First-principles data

With HSE06 on r2SCAN geometries, we obtain for a Zn atom (bonded to 4 O; to 5 O without the defect; 3.40 Å from the defect) at an O vacancy (charge +2; the missing O was bonded to 1 In, 1 Ga and 2 Zn; nearest metals Zn at 1.6 Å, In at 2.3 Å, Zn at 2.3 Å, Ga at 2.7 Å and In at 3.4 Å) in InGaZnO4 quenched into the amorphous state at 270 K ps⁻¹ (remark: such values missed their lab check; a learned potential made the glass) a zinc-67 quadrupolar coupling C_Q of 19.5 MHz.